Bi₂O₂Te(001) slab in I4/mmm | r²SCAN+rVV10 (remark: may be polar) | specific surface energy 1.17 J m-2
LiMg2TaN3F in Amm2 | DFT-r2SCAN | atomic volume 9.8 Å^3/atom
Bi₂MnO₄ in Imm2 | r²SCAN+U | ΔH_f -1.38 eV atom⁻¹
Ca₆GaN₅ in C2, temperature: 300 | Boltzmann equation in PET-MAD, on a structure that the potential relaxed and DFT didn't | relative weight of the Wigner coherence term in κ_lat at 300 K (BTE with an ML interatomic potential) 20.23 % | proportion of heat-carrying phonon scattering due to 4-phonon interactions at 300 K (Peierls-Boltzmann equation, machine-learning force field) 5.3 % | phonon mean free path at which the normalized cumulative κ_L reaches 0.5 (BTE with an MLFF, T = 300 K) 15.4 nm | 300 K lattice thermal conductivity (LTC) along a from the Peierls–Boltzmann equation using a machine-learned potential 2.69 W m⁻¹ K⁻¹ | κ_ph,b (300 K, MLIP + BTE) 2.91 W m⁻¹ K⁻¹ | κ_L along c at 300 K (MLIP-BTE) 3.61 W m⁻¹ K⁻¹
B₂H₃NO₃ in R3 | r²SCAN, static, by perturbation theory | static Kurtz–Perry effective NLO coefficient d_KP 1.33 pm/V | max. static d_eff (all polarizations parallel) 2.38 pm/V
CrO₆TiV in Pc | r²SCAN+U | magnetic moment per atom 0.00 μ_B/atom
Zr3V5Si in C2/m | DFT-r2SCAN | atomic volume 16.8 Å^3/atom
hexagonal GaO₃Y in P6₃cm, temperature: 300 | DFT-HSE06 | BTE-calculated κ_latt in the direction of easiest heat flow at 300 K (DFT-HSE06) 13.48 W m⁻¹ K⁻¹ | average lattice thermal conductivity without isotope scattering at 300 K from the Boltzmann transport equation using HSE06 10.43 W m⁻¹ K⁻¹ | fraction of the scattering of heat-carrying phonons arising from four-phonon (4ph) processes in an HSE06 Boltzmann transport calculation at 300 K 4.0 % | thermal-conductivity-weighted median phonon mean free path at 300 K from HSE06 BTE calculations 89.9 nm | phonon thermal conductivity along a at 300 K from the BTE with HSE06 force constants 8.75 W m⁻¹ K⁻¹ | b-axis lattice thermal conductivity at 300 K (HSE06, phonon BTE) 8.75 W m⁻¹ K⁻¹